Calculated properties

scheelite-type zirconium germanate by HSE06 hybrid DFT -> mean electron effective mass 0.98 m_e
triclinic C26H26Br2N2Se3 (P-1, triclinic) by PBEsol+D3(BJ) -> mean electron effective mass 1.68 m_e
triclinic C6H12Cl2HgN4S3 (P-1, triclinic) by rVV10 (remark: doubtful: the cell isn't fully relaxed) -> mean electron effective mass 1.77 m_e
lead iodide (PbI2), sheet, strained -0.5% along both in-plane axes by DFT (PBEsol) -> mean electron effective mass 0.25 m_e
chloranil (C6Cl4O2), at a pressure of 1.5 GPa by rVV10 (remark: doubtful) -> mean electron effective mass 2.88 m_e
beta-cristobalite silica (I-42d, tetragonal), +2.4% (100) biaxial strain by optB88-vdW -> mean electron effective mass 0.58 m_e; vs expt.: SiO2 (amorphous): electron mass = 0.5 m_e (film, tunnelling effective mass, thermally grown thin oxide, Fowler-Nordheim tunnelling)
3R-molybdenum disulfide (R3m, rhombohedral), shear strain of +1.5% between the [1-100] and [0001] directions by HSE06+D3 (remark: doubtful) -> mean electron effective mass 0.60 m_e; vs expt.: MoS2 (P63/mmc): electron mass = 0.85 m_e (approximate, electron-doped surface layer, density of order 1e13 cm-2, ARPES)
orthorhombic ordered Mg0.5Zn0.5Se (Aem2, orthorhombic) by r2SCAN meta-GGA -> mean electron effective mass 0.17 m_e
Cd2Ga2O5 (R3m) by r2SCAN meta-GGA -> mean electron effective mass 0.14 m_e
C4H12Sb10S8 (P-1), at 2 GPa by N12 -> mean electron effective mass 0.74 m_e
monoclinic strontium orthogermanate (Sr2GeO4) (P21/c, monoclinic) by DFT (PBEsol) -> mean electron effective mass 0.38 m_e
trigonal Zn2Pb3SnS6 (P3m1, trigonal), lattice parameters set to Cd2Pb3SnS6 values by DFT (PBEsol) -> mean electron effective mass 0.27 m_e